Calculated properties

crystal, symmetry, system, theory, remark, result
rhombohedral ZnCoSr3O6, R-3c, "indium replacing zinc, 1 out of 4", AM05, -, density of states within about 0.4 eV of the Fermi energy 0.368 states/eV per atom; degree of spin polarisation around EF -66.82 %; total magnetization of the cell 2.998 μ_B; max. atomic spin moment ms 0.689 μ_B
orthorhombic ZnPt2RhO6, Cmmm, -, HSE12s, doubtful: the cell isn't fully relaxed, density of states within about 0.4 eV of the Fermi energy 0.081 states/eV per atom; degree of spin polarisation around EF -51.13 %; max. atomic spin moment ms 0.136 μ_B
hexagonal Zr3O, P6_322, -, TM, -, density of states within about 0.4 eV of the Fermi energy 0.681 states/eV per atom
monoclinic SnVS2Se2, Pm, "phosphorus replacing selenium (site 1 of 4), with 25% phosphorus", DFT-LDA, -, density of states within about 0.4 eV of the Fermi energy 0.584 states/eV per atom; degree of spin polarisation around EF 52.87 %; total magnetization of the cell 2.654 μ_B; max. atomic spin moment ms 1.461 μ_B
HfZrAsP, P63mc, "Ti substituting for Zr, 1 in 8", r2SCAN meta-GGA, -, density of states within about 0.4 eV of the Fermi energy 0.280 states/eV per atom
triclinic Sn3Ge8Si3, P1, "indium replacing silicon (next to 4 Ge), 1 out of 6", SG4, -, density of states within about 0.4 eV of the Fermi energy 0.128 states/eV per atom
B11 AuTi, P4/nmm, "zirconium replacing gold, with 6.25% zirconium", r2SCAN meta-GGA, -, density of states within about 0.4 eV of the Fermi energy 0.672 states/eV per atom
trigonal OsHfP, P31m, -, DFT (PBEsol), -, density of states within about 0.4 eV of the Fermi energy 0.452 states/eV per atom
orthorhombic Sn3PtNb12, Pmmm, -, DFT (PBEsol), -, density of states within about 0.4 eV of the Fermi energy 1.021 states/eV per atom
NiB, Cmcm, "O substituting for B, 25% O", vdW-DF-cx+U, -, density of states within about 0.4 eV of the Fermi energy 0.396 states/eV per atom
monoclinic ZrTaS4, P2/m, -, r²SCAN+D3(BJ), -, density of states within about 0.4 eV of the Fermi energy 0.376 states/eV per atom
CaMn3V4O12, Im-3, "S substituting for O, 1 in 24", r2SCAN meta-GGA, -, density of states within about 0.4 eV of the Fermi energy 0.279 states/eV per atom; degree of spin polarisation around EF 99.90 %; total magnetization of the cell 38 μ_B; max. atomic spin moment ms 3.898 μ_B
hexagonal AlTa2Hf2C3, P6_3/mmc, "gallium replacing aluminum, with 12.5% gallium", DFT (PBEsol), -, density of states within about 0.4 eV of the Fermi energy 0.257 states/eV per atom
tetragonal ordered ZrPdAgIn0.5Al0.5, P-4m2, "neutral missing silver atom, supercell of 32 atoms", HSE06 hybrid DFT, -, density of states within about 0.4 eV of the Fermi energy 0.363 states/eV per atom
orthorhombic Nb2CN, Cmc2_1, -, HSE06 hybrid DFT, -, density of states within about 0.4 eV of the Fermi energy 0.424 states/eV per atom
CaMo6S8, R-3, "Te substituting for S (next to 1 Ca and 3 Mo), 1 in 16", SG4, "doubtful: the average over energy may be far from the value at the Fermi level itself, and can even change the other way", density of states within about 0.4 eV of the Fermi energy 0.487 states/eV per atom
tetragonal NiRh5Mg2B2, P4/mbm, "neutral missing nickel atom, supercell of 40 atoms", r²SCAN+rVV10, -, density of states within about 0.4 eV of the Fermi energy 0.516 states/eV per atom; degree of spin polarisation around EF -18.02 %; max. atomic spin moment ms 1.034 μ_B
monoclinic Al5Mg7Ba, Cm, -, DFT (PBEsol), -, density of states within about 0.4 eV of the Fermi energy 0.411 states/eV per atom
RhCo3Al4, P4/mmm, -, PBEsol+SOC, -, density of states within about 0.4 eV of the Fermi energy 0.456 states/eV per atom
NbSn4S6Se4, P3m1, "Br substituting for S (site 2 of 6), 1 in 24", HSE06+D3(BJ), -, density of states within about 0.4 eV of the Fermi energy 0.185 states/eV per atom
orthorhombic La4GeTe3, Cmmm, "arsenic replacing germanium, 1 out of 4", DFT (PBEsol), -, density of states within about 0.4 eV of the Fermi energy 0.492 states/eV per atom
MgYRh, Pnma, -, optB88-vdW, -, density of states within about 0.4 eV of the Fermi energy 0.533 states/eV per atom
rhombohedral AgAu2RhMg4, R-3m, "tin replacing magnesium (next to 3 Ag, 4 Au, 6 Mg and 1 Rh), 1 out of 16", DFT (PBEsol), -, density of states within about 0.4 eV of the Fermi energy 0.305 states/eV per atom
monoclinic Ga2Cu9Sc, C2/m, "zinc replacing gallium, 1 out of 6", r2SCAN meta-GGA, -, density of states within about 0.4 eV of the Fermi energy 0.445 states/eV per atom
monoclinic BiRh6Mg5, C2/m, "neutral missing magnesium atom (site 2 of 3), supercell of 36 atoms", HSE06 hybrid DFT, -, density of states within about 0.4 eV of the Fermi energy 0.328 states/eV per atom
trigonal Al2WTa5C4, P-3m1, -, r²SCAN+SOC, -, density of states within about 0.4 eV of the Fermi energy 0.301 states/eV per atom
cubic Cr3Si, Pm-3n, "yttrium replacing chromium, 1 out of 24", DFT-LDA, -, density of states within about 0.4 eV of the Fermi energy 0.704 states/eV per atom
monoclinic Ge3Sb2SeTe5, Cm, -, rVV10, doubtful, density of states within about 0.4 eV of the Fermi energy 0.275 states/eV per atom
TaNbMoP3, Cm, -, DFT (PBEsol), -, density of states within about 0.4 eV of the Fermi energy 0.379 states/eV per atom
tetragonal Sn4InPd3La2, P-4m2, "neutral missing tin atom (site 2 of 3), supercell of 30 atoms", DFT (PBEsol), -, density of states within about 0.4 eV of the Fermi energy 0.457 states/eV per atom
Zr2Zn3Al3, Pmmm, "neutral Zr-on-Zn antisite (next to 4 Al, 4 Zn and 4 Zr), 32-atom cell", r2SCAN meta-GGA, -, density of states within about 0.4 eV of the Fermi energy 0.348 states/eV per atom
tetragonal In3Pt12Fe, P4/mmm, "neutral antisite indium on the platinum sublattice (site 5 of 5), supercell of 32 atoms", r²SCAN+rVV10, -, density of states within about 0.4 eV of the Fermi energy 0.492 states/eV per atom; degree of spin polarisation around EF 2.93 %; total magnetization of the cell 10.08 μ_B; max. atomic spin moment ms 3.642 μ_B